non-SCC DFTB (tight binding) gives silicon(IV) oxide (space group P212121, orthorhombic) (+1% biaxial strain in the (001) plane) an energy difference ΔE with respect to the unstrained lattice of 0.368 meV atom⁻¹ and an average of the two in-plane principal stresses (tension taken as positive) of 0.442 GPa.
rMS-RPBEl gives RbAgSiBr6 (space group P312, trigonal) an electron band mass of 0.97 m_0.
SCAN0 predicts that AgAu2PSe4 (space group I-42m, tetragonal) has a computed bandgap of 1.18 eV.
PBEsol+SOC gives LuCo2Ni (space group P4/mmm) a magnetic moment per atom of 0.63 μ_B/atom.
DFT (PBEsol) gives Li2Nb2Se3S (space group P3m1, trigonal) a unit cell dimension a of 3.436 angstrom, a unit-cell parameter c of 13.39 angstrom, a crystallographic density D_x of 5.682 g/cm^3 and a mean nearest-neighbour (NN) spacing of 2.567 angstrom.
SOGGA gives La2FeO4 (space group Fmmm, orthorhombic) a magnetic moment per atom of 0.46 μ_B/atom.
DFT (r2SCAN) gives PdNiCu3 (space group C2/c) a ΔE_f of -0.01 eV/atom.
MACE-MPA-0 (machine-learned potential) gives RuPt2AgAl4 (space group R-3m, rhombohedral) (remark: without LO-TO splitting) a maximum zone-center phonon frequency (no LO-TO splitting) of 282 1/cm.
SCAN0 gives Bi2YS4Cl (space group C2/m, monoclinic) (at 1.5 GPa) a computed smallest valence-to-conduction band gap at the same k-point of 3.634 eV.
r2SCAN+SOC predicts that WNi3 (space group Pm-3n, cubic) has a density of states within about 0.2 eV of the Fermi energy of 0.224 states/eV per atom.
DFT (r2SCAN) predicts that Sr4SeTe3 (space group Cmmm, orthorhombic) has a bulk modulus B of 37 GPa.
hybrid DFT (HSE06) gives Ga2Te5 (space group I4/m) (+1.12% shear strain between [001] and [100]) (remark: doubtful) an electron band mass of 0.20 m_0.